According to B2GP-PLYP-D3(BJ)//ωB97X-D3(BJ), the gas-phase dissociation RuCp(dmpd) → RuCp + dmpd (dmpd: 2,4-dimethylpentadienyl) (remark: not checked against measurements; spin-contaminated) has a 0 K bond dissociation energy of 5.67 eV.